Simulation summary

- amorphous SiO2 with 4.1 OH per 100 Å² of surface, reaction O-H* + Ru(dmbd)(CO)3 → O-Ru(CO)3(dmbd·H)* (Ru(dmbd)(CO)3 = tricarbonyl(2,3-dimethylbutadiene)ruthenium) at a full inhibitor layer of acetic acid (bound by AcOH + OH* → C2H3O2* + H2O; 3.4 per nm²), less one molecule per cell,, A = 1.45 nm² per cell: optB88-vdW//r²SCAN+rVV10 (remark: not checked against measurements; one patch of a glass that a learned potential made; the slab has a lower form) ΔE‡ relative to the separated reactants 0.36 eV, activation energy Ea referenced to the adsorbed state 1.33 eV, final-state energy with products adsorbed, relative to reactants at infinite separation -0.71 eV
- bare Ru(0001) surface, reaction Ru(EtCp)(NC4H4) → C11H12NRu* + H* (by C-H scission; Ru(EtCp)(NC4H4) = (ethylcyclopentadienyl)(pyrrolyl)ruthenium) at a full inhibitor layer of acetic acid (bound by AcOH → C2H3O2* + ½ H2; 7.6 per nm²), less one molecule per cell,, A = 1.57 nm² per cell: r²SCAN+rVV10 (remark: not checked against measurements; the top may be a constrained point on the way into the layer) ΔE‡ relative to the separated reactants 1.07 eV, activation energy Ea referenced to the adsorbed state 1.71 eV, shift of the transition-state energy by the inhibitor, inhibited less uninhibited surface, each at its best site 4.53 eV
- amorphous Si3N4 with surface densities of 4.3 NH2 and 4.3 NH per nm², reaction N-H* + MoCl5 → N-MoCl4* + HCl at a full inhibitor layer of CF3C2H4SH (bound by CF3C2H4SH + NH2* → C3H4SF3* + NH3; 3.4 per nm²), less one molecule per cell,, A = 1.16 nm² per cell: rev-vdW-DF2//r²SCAN+rVV10 (remark: not checked against measurements; from a constrained structure, not a true saddle; its edge-sharing tetrahedra may be unusually reactive; one patch of a glass that a learned potential made; the reference layer relaxed to a lower form; the slab has a lower form) ΔE‡ relative to the separated reactants -0.05 eV, activation energy Ea referenced to the adsorbed state 0.89 eV, shift of the transition-state energy by the inhibitor, inhibited less uninhibited surface, each at its best site 0.79 eV
- amorphous Al2O3 with 7.2 OH per nm², reaction O-H* + MoCp2H2 → O-MoH2(C5H5)* + CpH (MoCp2H2 = bis(cyclopentadienyl)dihydridomolybdenum) at a full inhibitor layer of bis(dimethylamino)dimethylsilane (bound by SiMe2(NMe2)2 + H* → SiC4H12N* + C2H7N; 1.8 per nm²), 1.11 nm² cell: rev-vdW-DF2//r²SCAN+rVV10 (remark: not checked against measurements; one patch of a glass that a learned potential made; the slab has a lower form) ΔE‡ relative to the separated reactants 2.09 eV, activation energy Ea referenced to the adsorbed state 2.64 eV, shift of the transition-state energy by the inhibitor, inhibited less uninhibited surface, each at its best site 1.45 eV, final-state energy with products adsorbed, relative to reactants at infinite separation 1.23 eV, overall reaction energy, separated reactants to separated products 1.38 eV
- bare W(110) surface, reaction Ru(EtCp)2 → C14H17Ru* + H* (by C-H scission; Ru(EtCp)2 = bis(ethylcyclopentadienyl)ruthenium) at a full inhibitor layer of trimethoxy(propyl)silane (bound by Si(nPr)(OMe)3 → SiC5H13O2* + CH2O* + ½ H2; 2.0 per nm²), A = 1.48 nm² per cell: optB88-vdW//r²SCAN+rVV10 (remark: not checked against measurements; the inhibitors move aside, over an unknown barrier) ΔE‡ relative to the separated reactants 0.28 eV, activation energy Ea referenced to the adsorbed state 1.58 eV, shift of the transition-state energy by the inhibitor, inhibited less uninhibited surface, each at its best site 3.40 eV, final-state energy with products adsorbed, relative to reactants at infinite separation -0.71 eV
- amorphous HfO2 with 6.7 OH per 100 Å² of surface, reaction ZrCp(NMe2)3 → Zr(C5H5)(NMe2)2* + NMe2* (ZrCp(NMe2)3 = (cyclopentadienyl)tris(dimethylamido)zirconium), A = 1.19 nm² per cell: optB88-vdW//r²SCAN+rVV10 (remark: r2SCAN+rVV10 missed its lab check on barriers; a lower path may exist; one patch of a glass that a learned potential made; the saddle may be that of another motion) ΔE‡ relative to the separated reactants -0.34 eV